ScAl20N19 (P3m1) was studied in r²SCAN, where its magnetic moment equals 0.00 μB/atom.

Within r²SCAN, tetragonal SrCuAl$_3$ (I4mm, #107) is found to have a magnetic moment of 0.00 μB/atom.

Cs2K4Pd3C6 (C2221) was studied in r²SCAN, where its magnetic moment equals 0.00 μB/atom.

Within r²SCAN, tetragonal Ni$_5$Cu$_2$Be$_5$Zn$_2$ (P4mm, #99) is found to have a magnetic moment of 0.01 μB/atom.

Within r²SCAN, triclinic Na$_2$Cr$_3$Hf$_4$Si$_3$O$_{24}$ (P-1, #2) is found to have a magnetic moment of 0.00 μB/atom.

Mg2BN2Br (P-6m2) was studied in r²SCAN, where its magnetic moment equals 0.00 μB/atom.

Within GGA-PBEsol, tetragonal LaAg$_4$Cd$_8$ (I4/mcm, #140) is found to have a magnetic moment of 0.00 μB/atom.

Within r²SCAN, rhombohedral Sc$_3$Zr$_3$TaN$_8$ (R-3m, #166) is found to have a magnetic moment of 0.00 μB/atom.